DFT (r2SCAN) predicts that Ta3Sn [Pm-3n] has a spin polarization P of the electric current (P < 0 for minority spin) of 0.0 %, a smallest unscreened plasma frequency for any polarisation direction of 3.92 eV, an intraband plasma frequency maximised over crystal directions of 3.92 eV, a resistivity–MFP product of 10.9 10⁻¹⁶ Ω m², a best-axis ρλ product of 10.9 10⁻¹⁶ Ω m² and a resistivity × electron MFP, worst axis of 10.9 10⁻¹⁶ Ω m². r²SCAN+rVV10 gives In<sub>3</sub>AsSe<sub>3</sub> [Cmc2<sub>1</sub>] a volume of 28 Å3/atom. DFT (PBEsol) predicts that LiNi<sub>2</sub>Al<sub>4</sub> [P4/mmm] has a resistivity of a square wire of width 8 nm at 300 K of 15.4 μΩ-cm. the Bethe-Salpeter equation (on r²SCAN's bands) predicts that CsSb<sub>4</sub>O<sub>6</sub>Cl [P6/mmm] has a S<sub>1</sub> exciton binding energy (BSE) of 0.779 eV, an energy offset ΔE of the lowest optically bright exciton from the lowest singlet state of 173 meV, a total oscillator strength per unit volume of the lowest-energy bright exciton of 4.66 per nm³, an oscillator strength of the first bright exciton along its strongest polarization direction of 7.0 per nm³ and a singlet–triplet energy gap ΔE<sub>ST</sub> of 614.3 meV.